First-principles data

HSE06 predicts that the (110) surface of AuLiS₂ [No. 12] (12.6 Å film) has a surface energy per unit area of 0.54 J/m^2. PBEsol predicts that the (110) surface of Au3CuIn [P21/c] (8.7 Å film) has a density of states N(E) averaged over approximately EF ± 0.2 eV of 0.322 states/eV per atom. HSE06 gives a neutral Sb vacancy in Zr5Sb3Se [P63/mcm] (36-atom cell) a density of states N(E) averaged over approximately EF ± 0.4 eV of 0.479 states/eV per atom. r2SCAN gives the (001) surface of RuV₃ [No. 63] (4.2 Å film) a surface energy per unit area of 2.98 J/m^2. MACE-MPA-0 (machine-learned potential) predicts that the (311) surface of Mn3Pt [Pm-3m] (4.3 Å film) has a surface energy per unit area of 1.99 J/m^2. r2SCAN gives ZrHf₂N₂O₃ [No. 38] a cell volume per atom of 14.0 Å³ per atom. DSH gives P replacing O (site 2 of 3) in Au₃ScO₆ [No. 2] (5.56% P) a calculated widest gap in the density of states around EF of 2.028 eV, a calculated E_LUMO − E_HOMO of 2.028 eV, a net spin magnetization integrated over the cell of 1 μ_B and a maximum site-projected spin moment of 0.417 μ_B. rev-vdW-DF2 gives the (101) surface of GaPt₃ [No. 140] (9.0 Å film) an electron work function of 5.40 eV. MS1 gives a neutral vacant Sn site in SnFe₂Ta [No. 225] (32-atom cell, from the pure elements) (remark: not the ground state; doubtful: it includes the strain energy of another functional's geometry) an energy of formation of 3.14 eV. HSE06 predicts that the (112̄0) surface of AlBN₂ [No. 160] (8.5 Å film) has a calculated band-gap energy of 3.77 eV. SevenNet-l3i5 (machine-learned potential) gives Se replacing As (next to 3 Ga and 1 In) in ordered In₀.₅Ga₁.₅NAs [No. 6] (1 in 8) an energy of substitution of -0.53 eV. HISS predicts that a neutral Al-on-Cr antisite (site 1 of 4) in AlCr₈Zr₃ [No. 156] (36-atom cell) has a density of states N(E) averaged over approximately EF ± 0.4 eV of 0.672 states/eV per atom. r2SCAN+rVV10 gives InAu₂Sr [No. 166] a density of states N(E) averaged over approximately EF ± 0.4 eV of 0.436 states/eV per atom. MACE-MPA-0 (machine-learned potential) predicts that neutral interstitial Ag in Ag₃Ca₅ [No. 69] (32-atom cell, Ag-rich) has an energy of formation of 0.38 eV. Measurements on Mg0.2Zn0.8O (alloy, wurtzite, P63mc) find an optical gap of 3.75 eV (film, 300 K, nominal composition, Mg fraction 0.1725 by EDX, Tauc plot of absorption). BEEF-vdW predicts that ordered Mg₀.₂Zn₀.₈O [No. 160] has a calculated widest gap in the density of states around EF of 1.209 eV and a calculated E_LUMO − E_HOMO of 1.209 eV. r2SCAN gives Mo₈P₅ [No. 6] a density of states N(E) averaged over approximately EF ± 0.4 eV of 0.527 states/eV per atom. LDA predicts that LaCu2SnSb [Cmme] has a density of states N(E) averaged over approximately EF ± 0.4 eV of 0.231 states/eV per atom. r2SCAN predicts that a (010) film of SrAu2AgGe (about 9 Å thick ({100} on the underlying tetragonal axes), with Pb for the outermost Ge) has a calculated band-gap energy of 0.00 eV. r2SCAN predicts that ordered InP₀.₅As₀.₅ [No. 156] has a calculated widest gap in the density of states around EF of 0.463 eV and a calculated E_LUMO − E_HOMO of 0.463 eV. HSE12s gives the (101̄0) surface of SnCu₂Zr [No. 194] (7.4 Å film) a calculated band-gap energy of 0.00 eV. r2SCAN predicts that ordered Zr₀.₄Ti₀.₆N [No. 71] has a density of states N(E) averaged over approximately EF ± 0.2 eV of 0.421 states/eV per atom. SOGGA gives the (110) surface of Ir4CuAl5 [P4/mmm] (8.4 Å film) (remark: doubtful: it includes the strain energy of another functional's geometry) a surface energy per unit area of 2.17 J/m^2. r2SCAN predicts that Cd₁₅Mg₆Sb₂Te₁₉ [No. 1] (far pair) (remark: doubtful) has a pair association energy (negative favors association) of 0.505 eV. LDA+U predicts that a (0001) surface slab of Ba (barium) (about 14 Å thick, with Eu for the outermost Ba) has a spin polarisation near the Fermi level of 42.32 % and a maximum site-projected spin moment of 6.838 μ_B.